Calculations on hexafluoroacetylacetone (enol) adsorbed on bare Rh(111) (molecular adsorption, coverage 1.01 nm⁻²) with r2SCAN+rVV10 yield a length of the shortest adsorbate-to-surface O-Rh bond of 2.05 angstrom, a length of the shortest adsorbate-to-surface C-Rh bond of 2.08 angstrom, a largest change in C-O bond length on adsorption of 0.135 angstrom, a largest-magnitude change in C-C bond length on adsorption (signed) of 0.074 angstrom and a largest change in C-F bond length on adsorption of 0.018 angstrom.